Crystal	Symmetry	Case	Theory	Remark	Result
WHfO5	Pm	ε_biax = +1% in the (001) plane	DFT-r2SCAN	doubtful	harmonic average of the effective mass of holes over crystal directions 2.502 m_e
BaSrZr2O6	P4mm	on the lattice of BaSrTi2O6	MS2	doubtful	harmonic average of the effective mass of holes over crystal directions 1.145 m_e
aluminium titanate (Al2TiO5)	Pnnm	at 5 gigapascals	DFT-r2SCAN	doubtful	harmonic average of the effective mass of holes over crystal directions 3.624 m_e
H6VO3F3	R3m	-	DFT-PBEsol	doubtful: the gap is so narrow that the bands may be inverted	harmonic average of the effective mass of holes over crystal directions 5.582 m_e
2H-BaNiO3	P63/mmc	-2% biaxial strain in the (0001) plane	DFT-HSE06	doubtful	harmonic average of the effective mass of holes over crystal directions 3.362 m_e
Ag2ZnC2O6	P-3	-	r2SCAN+rVV10	doubtful	harmonic average of the effective mass of holes over crystal directions 2.052 m_e
Al4ZnAs4Te	R3m	-	MS2	-	harmonic average of the effective mass of holes over crystal directions 0.343 m_e
K2Sb2TeSe3	P1	in the unit cell of Rb2Sb2TeSe3	DFT (LDA)	doubtful	harmonic average of the effective mass of holes over crystal directions 1.976 m_e
layered perovskite strontium pyroniobate	Cmc2_1	-1% strain applied along the [100] axis	DFT-r2SCAN	doubtful	harmonic average of the effective mass of holes over crystal directions 2.014 m_e
Zn2TlI5	C2	-	SCAN	doubtful	harmonic average of the effective mass of holes over crystal directions 1.232 m_e
tetrafluorosilane (SiF4)	C2/c	-	mBEEF	doubtful	harmonic average of the effective mass of holes over crystal directions 7.507 m_e
trifluorosilane (SiHF3)	P6_3	at 8 gigapascals	TASK	doubtful	harmonic average of the effective mass of holes over crystal directions 3.786 m_e
MoWO6	-	ultrathin sheet, isotropic in-plane strain of +0.8%	GLLB-SC	-	harmonic average of the effective mass of holes over crystal directions 1.377 m_e
Bi2SbAsS6Se2	P1	in the unit cell of In2SbAsS6Se2	DFT-HSE06	doubtful	harmonic average of the effective mass of holes over crystal directions 0.809 m_e
C4H9Cl2F3O3PTeSb	P2_1/c	-	r2SCAN+D3(BJ)	doubtful: two programs disagree under rVV10	harmonic average of the effective mass of holes over crystal directions 3.679 m_e
Pb3In2O5Se	P4/mmm	-	DFT-r2SCAN	-	harmonic average of the effective mass of holes over crystal directions 0.489 m_e
huanzalaite (magnesium tungsten oxide)	-	-1% strain applied along the [010] axis	DFT-PBEsol	doubtful: two programs disagree under PBEsol	harmonic average of the effective mass of holes over crystal directions 3.979 m_e
C10H15N3O8	P1	-	r2SCAN+D4	doubtful	harmonic average of the effective mass of holes over crystal directions 3.148 m_e
C2H6Cl5TaTe	Cmc2_1	at 4 gigapascals	HLE17	-	harmonic average of the effective mass of holes over crystal directions 1.507 m_e
Ce2HfO6	P-3m1	-2% uniaxial strain along [0001]	DFT-r2SCAN	-	harmonic average of the effective mass of holes over crystal directions 1.791 m_e; E(ε) − E(0) 3.048 meV per atom; uniaxial stress (tension positive) -3.758 GPa
PbBa2SrTe4	P2/m	-	DFT-r2SCAN	-	harmonic average of the effective mass of holes over crystal directions 0.637 m_e; Hill-averaged shear modulus GH 19.65 GPa; VRH-averaged elastic modulus E 49.47 GPa; Poisson's ratio νH in the Hill approximation 0.259; longitudinal sound speed in the polycrystalline material 3.288 km/s
Cu3AgTiTe4	I222	-0.8% biaxial strain in the (001) plane	DFT-PBEsol	doubtful	harmonic average of the effective mass of holes over crystal directions 0.973 m_e
ZnMg4S5	R3m	-1.5% strain applied along the [11-20] axis	DFT-r2SCAN	-	harmonic average of the effective mass of holes over crystal directions 0.693 m_e; E(ε) − E(0) 1.063 meV per atom; uniaxial stress (tension positive) -1.017 GPa
magnesium orthotitanate (Mg2TiO4)	P-3m1	-	DFT-PBEsol	-	harmonic average of the effective mass of holes over crystal directions 2.510 m_e
zinc-blende SiSn	-	+1.5% equibiaxial strain in (111), other strain components zero	DFT-PBEsol	doubtful: the gap is so narrow that the bands may be inverted	harmonic average of the effective mass of holes over crystal directions 0.074 m_e
CuSrSF	P4/nmm	-3.6% strain applied along the [001] axis	MS2	-	harmonic average of the effective mass of holes over crystal directions 1.046 m_e; median of the energy distribution of optical transitions 6.635 eV; E(ε) − E(0) 5.568 meV per atom; uniaxial stress (tension positive) -2.784 GPa
CdCsAs3O6	R3	-	DFT-PBEsol	doubtful	harmonic average of the effective mass of holes over crystal directions 1.080 m_e
MnAt2	C2/m	-	r2SCAN+D3(BJ)	-	harmonic average of the effective mass of holes over crystal directions 0.582 m_e; max. atomic spin moment ms 4.636 μB
CdSrRb2P2	P-4m2	-	WC	doubtful	harmonic average of the effective mass of holes over crystal directions 1.035 m_e
beryllium selenide (BeSe)	P-3m1	in the unit cell of BeS	LMBJ	-	harmonic average of the effective mass of holes over crystal directions 0.458 m_e
GaAlIn3P2As3	Pm	-	DFT-r2SCAN	-	harmonic average of the effective mass of holes over crystal directions 0.151 m_e
monosilane (SiH4)	I-43m	ε_biax = -1.6% in the (111) plane	rVV10	doubtful	harmonic average of the effective mass of holes over crystal directions 1.207 m_e